When Sr2VReO6 (Fm-3m) is calculated with AM05, the formation energy is -2.4 eV atom⁻¹.
When Y4Ni16B3C (P-6m2) is calculated with DFT (PBE), the formation energy is -0.4 eV atom⁻¹.
When PdCo (R-3m) is calculated with MACE-MPA-0 (machine-learned potential), the formation energy is 0.1 eV atom⁻¹.
We ran r2SCAN meta-GGA on a 2D sheet of SnZrS2Se2 and found that its formation energy is -1.0 eV atom⁻¹.